compound  space group  system  functional  remark  result
C14 Laves phase KAu₂  P6₃/mmc, hexagonal  r2SCAN-optimized geometry  DFT (r2SCAN)  -  resistivity–mean free path product for transport along a, constant-λ approximation 20.0 ×10⁻¹⁶ Ω m²; ρλ along the c axis at constant λ 20.9 ×10⁻¹⁶ Ω m²; resistivity × mean free path (constant MFP, based on direction-averaged conductivity) 20.3 ×10⁻¹⁶ Ω m²
hydroxylated alpha-Al₂O₃ (0001) carrying 15.3 × 10¹⁴ bridging OH/cm²  -  band of the symmetric C-H stretch of CH3 bonded to Si (3 modes per cell) at the reacting site after the step O-H* + SiMe3Cl → O-SiMe3* + HCl, 1.4 nm² per periodic cell  HSE06-D3(BJ)  such values missed their lab check in r2SCAN+rVV10; the product may have lower forms  harmonic band position averaged over modes with intensities as weights 3034 cm⁻¹
CuAl₂  I4/mcm, tetragonal  freestanding 0.71 nm thick membrane with (110) surface orientation, made, atomic layers: 7, termination: Al on Cu (both faces), unrelaxed first interlayer spacing: 0.77 Å, temperature: 300 K, current direction: [11̄1̄]  PBEsol on rescaled r²SCAN geometries  not checked against measurements  conductance per unit width in the ballistic limit 10.0 G₀/nm; ballistic conductance normalised to cross-sectional area 1.10 ×10¹⁵ S/m²; ratio of ballistic conductance per cross-sectional area to that of the bulk 1.12; conductivity ratio σ/σ_bulk assuming equal, constant relaxation times 1.02
extra La atom in organosilicate glass (SiCOH) with one methyl group to each Si  -  q = +1 e, averaged over the simulation cells  DFT (r2SCAN)  the glass is a bond-switching model  Bader charge of lanthanum (La) at the beginning of the diffusion hop 2.11 e; net spin moment at the initial site of the migration path 0 μB; distance from La to its nearest atom at the start of migration 2.16 Å; elastic strain energy of the glass network at the start of migration 7.58 eV
the reaction CHNH* → CH* + NH* on Ru(10-15)  -  -  harmonic transition-state theory on rev-vdW-DF2  this method missed its lab check on barriers  base-10 logarithm of the forward reaction rate constant in s⁻¹ at 200 °C 4.6; base-10 logarithm of the forward reaction rate constant in s⁻¹ at 300 °C 6.1; base-10 logarithm of the forward reaction rate constant in s⁻¹ at 400 °C 7.2; base-10 logarithm of the per-site reverse rate constant in s⁻¹ at 300 °C and unit coverages 0.6
clean TiN(100) surface  -  reaction [C5H7O2]* + WCl5 → Cl* + [C5H7O2]WCl4* at a full inhibitor layer of acetylacetone (enol) (bound by Hacac → C5H7O2* + ½ H2; 3.4 per nm²), 10 Pa gas pressure, 1.78 nm² cell  transition-state theory on optB88-vdW//r²SCAN+rVV10  not checked against measurements; each molecule is taken to wait as the bound ion; other bonds change too; with estimated vibrations  lg(k_rev/s⁻¹), T = 400 °C -1.0
an extra Li atom in amorphous ZrO2  -  charge +1, mean over cells  PBEsol on r²SCAN geometries  not checked against measurements; a learned potential made the glass  overall barrier to travel 10 Å from the most stable position 2.10 eV
3R-MoS₂  -  hydrogen in an interstitial position  G0W0 from r²SCAN + r²SCAN+rVV10 relaxation energies  a lower state may be missing; a charge may not be stable; not converged with the cell's size; not checked against measurements  (+1/0) defect level above the top of the valence band 0.85 eV; (0/-1) defect level above the top of the valence band 1.08 eV
H-capped silicon (100)-(2×1) surface, one H on each atom of the dimers  -  reaction EtOH → OEt* + H* (by O-H scission, opening one of the surface's Si-Si bonds; EtOH = ethanol), in-plane cell area 1.18 nm²  ωB97M-V//r²SCAN+rVV10  r2SCAN+rVV10 missed its lab check on barriers  activation energy from the adsorbed state 1.24 eV; transition-state energy relative to the separated reactants 0.86 eV
Al₃Sc  Pm3̄m, cubic  aluminum-site iron  PBEsol + defect scattering theory  not checked against measurements; the functionals differ widely  residual resistivity per atomic percent in the dilute limit 16.5 μΩ cm per at.%
gas-phase ion-pair dissociation e⁻ + ReOCl → ReO⁺ + Cl⁻ + e⁻  -  -  CCSD(T)//ωB97X-D3(BJ)  not checked against measurements; some of this molecule's thresholds have a large triples correction; a ground state's spin is unsure  thermodynamic threshold (T = 0 K) 9.60 eV
Zr(NMe2)4 adsorbed on β-Si3N4(0001) with 6.0 NH2 and 6.0 NH per nm²  -  not dissociated, surface concentration 0.67E14 cm-2  r²SCAN+rVV10  -  surface deformation energy 0.02 eV; molecular deformation energy on adsorption 0.04 eV; interaction energy of adsorbate and substrate frozen in their adsorbed geometries -1.00 eV; nonlocal dispersion component of E_ads -0.59 eV
Σ3 (445̄)/(2̄2̄7)[11̄0] asymmetric tilt grain boundary of CsCl-structured IrAl  -  -  DFT (r2SCAN)  not checked against measurements  GB energy 0.831 J m-2; interfacial excess volume per unit area 0.40 Å
the gas-phase dissociation RuMe(CO) → Ru(CO) + CH3  -  -  CCSD(T)//ωB97X-D3(BJ)  not checked against measurements; some of this molecule's thresholds have a large triples correction  bond dissociation energy at 0 K 2.38 eV
Rh(Me-amd)(CO)2 adsorbed on Rh(111)  -  Me-amd: N,N'-dimethylacetamidinate  RPBE//rev-vdW-DF2  the same calculation in rev-vdW-DF2 missed its lab check  binding energy to the surface (negative if bound) -0.97 eV; formation energy w.r.t. Rh(s) + CH₄(g) + NH₃(g) + H₂O(g) + H₂(g) 8.84 eV
gas-phase reaction InMe2(NHMe) → InMe2 + NHMe  -  -  ωB97M(2)//PBE0-D3(BJ)  not checked against measurements  bond dissociation enthalpy at 298 K 295.3 kJ mol⁻¹
a free-standing (011) film of 4 cation layers cut from monoclinic (P21/c) Hf0.5Zr0.5O2  -  Hf and Zr in alternate planes, bare  r²SCAN on r²SCAN+rVV10 geometries  not checked against measurements  surface energy (mean of both faces) 1.60 J m-2; E_rel (reference: bulk monoclinic P21/c) 938.7 meV per cation; vacuum-level difference ΔE_vac between the two sides (absolute value) 0.00 eV
a-InZnO (In:Zn = 5:1)  -  O vacancy (charge +1; the missing O was bonded to 3 In; nearest metals In at 2.3 Å, In at 2.4 Å, In at 2.8 Å, In at 3.0 Å and In at 3.2 Å)  HSE06 on r²SCAN geometries  not checked against measurements; a learned potential made the glass; it may ionize in a larger cell; this form is never the stable one in HSE06  rms width of the whole ESR spectrum from In, Ga and H hyperfine coupling 463.2 mT; standard deviation of the full EPR spectrum due to In, Ga and H hyperfine splittings excluding the largest-contributing nucleus 39.6 mT; spin participation number divided by the number of atoms in the cell (N ≈ 170) 0.042
WO₃ + CO → WO₂ + CO₂ (O transfer, gas phase)  -  -  ωB97M-V//ωB97X-D3(BJ)  this method missed its lab check on transition metals' reaction enthalpies; spin-contaminated  enthalpy of reaction at 298 K 42.9 kJ mol⁻¹; ΔG of reaction at 100 °C and 1 bar 43.1 kJ mol⁻¹; ΔG of reaction at 200 °C and 1 bar 43.4 kJ mol⁻¹; ΔG of reaction at 300 °C and 1 bar 43.8 kJ mol⁻¹; ΔG of reaction at 400 °C and 1 bar 44.3 kJ mol⁻¹
monoclinic ZrO2  P21/c  C on O's site, charge -2, at a 4-fold site of O, C1 symmetry  DFT (r2SCAN)  -  mean C–Zr distance (defect C to 4 Zr neighbours) 2.137 Å; net integrated spin magnetization 0 μB
isolated slab with 16 metal-atom layers built from bulk P42/nmc HfO₂ in the (112) orientation  -  orientation given in the axes of a 3.6 × 3.6 × 5.2 Å cell, both faces clean, constrained to its original symmetry  one-shot HSE06 on r²SCAN+rVV10 orbitals and geometries  not checked against measurements  ΔE_bulk of the parent phase relative to the m-phase (P21/c) 155.5 meV per cation
In-Ga-Zn oxide (amorphous, 1:1:4 metal atomic ratio)  -  Zn atom (neighbours O at 1.86, 1.90 and 2.01 Å; nearest metal Zn at 2.76 Å; 1.89 Å from the defect) at an O vacancy (charge +1; the missing O was bonded to 1 In and 3 Zn; nearest metals Zn at 1.7 Å, Zn at 1.7 Å, Zn at 1.9 Å, In at 2.4 Å and Ga at 3.6 Å)  DFT (r2SCAN)  a learned potential made the glass; this form is never the stable one in HSE06  s-orbital spin population in the atom's PAW sphere 0.006 electrons; np↑ − np↓ within the atomic PAW sphere 0.025 electrons; local d spin magnetization in the PAW sphere 0.031 electrons
O vacancy near the SiO₂/polar-GaN interfaces  -  interface 2, GaN (0001̄) (N face)/amorphous SiO₂, d = 2.7 Å into the SiO₂, site bonded to 2 Si atoms  DFT (r2SCAN)  one site in one model; one charge is only metastable; not converged with the cell's size; the same calculation in HSE06 missed its lab check  (+2/+1) charge transition level above the VBM of GaN 3.33 eV; (+2/0) charge transition level above the VBM of GaN 2.64 eV
a 4-atom Cu cluster on bare RuO2(110)  -  lowest heaped or upright form  DFT (PBEsol)  the slab's magnetism may be an artefact  d_min(Cu-Cu) in the cluster 2.29 Å; shortest distance to a surface O atom 1.85 Å; net Bader charge of the cluster 1.22 e; cluster-projected net spin moment, Hirshfeld scheme 0.0 μB; E_adh, frozen free-cluster reference (positive = bound) 6.35 eV
electron-impact dissociative attachment of IrHF₂ gas forming IrHF and F⁻  -  -  CCSD(T)//ωB97X-D3(BJ)  not checked against measurements; a ground state's spin is unsure  thermodynamic threshold (T = 0 K) 1.42 eV
single Y atom on freestanding 1T-HfSe₂ monolayer with one Se vacancy in the top Se layer  -  -  RPBE on r²SCAN+rVV10 geometries  not checked against measurements; may not be converged; assumes that the spin changes freely  Eb(top→bottom) through the sheet, referenced to the landing site 2.07 eV; energy barrier for penetration through the sheet from below, measured from the landing site 1.69 eV
CuO(acac)* dissociation to Cu(acac)* + O* on the (111) surface of copper  -  acac: acetylacetonate  rev-vdW-DF2  this method missed its lab check; the saddle has no imaginary mode on a rigid slab  transition-state energy relative to the adsorbed reactant 0.46 eV
BaGe  Cmcm, orthorhombic  c < a < b setting  r²SCAN + Boltzmann transport with electron-phonon scattering  this method missed its lab check on Hall coefficients for a constant mean free path; so anisotropic that a polycrystal's value can lie far from the mean  normal Hall coefficient at 295 K (low field along a, negative for n-type conduction) -14.3 ×10⁻¹⁰ m³/C; low-field ordinary Hall constant at 295 K for a field applied along the b direction (positive if hole-like) 14.6 ×10⁻¹⁰ m³/C; low-field ordinary RH (295 K, H ∥ c) -46.1 ×10⁻¹⁰ m³/C; orientation-averaged normal Hall coefficient at 295 K (low field, negative for n-type conduction) -15.3 ×10⁻¹⁰ m³/C; phonon-limited μH at 295 K (from directional averages) 23 cm²/Vs
Al₂Ca  Fd3̄m, cubic  aluminum atoms randomly occupying calcium lattice sites, Ca-site fraction 18%, overall site fraction 5.9/100, no phonons, direction-averaged  LDA + Kubo-Greenwood on PBEsol geometries  not checked against measurements  residual resistivity ρ0 32.7 μΩ cm; residual resistivity per unit defect concentration 5.6 μΩ cm per % of sites
the gas-phase dissociative electron attachment e⁻ + Ga(O2CH)2 → Ga(O2CH)⁻ (rearranged) + O2CH  -  -  r²SCAN-D4//ωB97X-D3(BJ)  not checked against measurements  thermodynamic threshold (T = 0 K) 2.09 eV
Sc-doped rutile TiO₂ with 2 Sc replacing Ti and 1 O vacancy per 8 formula units  -  lowest-energy configuration found, (110) film coherently strained to MoO₂, space group Cm, ideal rutile axes with a ≤ b, single domain at 0 K and constant strain  DFT-LDA  the same calculation in r2SCAN+rVV10 missed its lab check; for one orientation of the dopants; undoped rutile TiO2 comes out much too soft  average static dielectric constant 28.9; static dielectric constant perpendicular to the film 10.7; total (electronic + ionic) dielectric constant along a 31.4; b-axis static dielectric constant 30.7; c-axis static dielectric constant 24.6
clean C54-TiSi₂(001) slab  -  surface Si atom (bonded to Si and 2 Ti, and to F and Mo of the adsorbate; 0.6 Å above the adsorbate-free surface's top heavy atom) beside intact adsorbed MoF6, surface coverage 0.64 nm⁻²  r²SCAN on r²SCAN+rVV10 geometries  the thin slab distorts; the surface is metastable, as it has a lower form; partly dissociated, with a bond stretched by over 18%; at best metastable, as a reacted form is lower; a bond of the surface opens  ground-state q_Bader(Si) 0.42 e; Bader charge on core-ionised Si, counting the hole's positive charge -0.15 e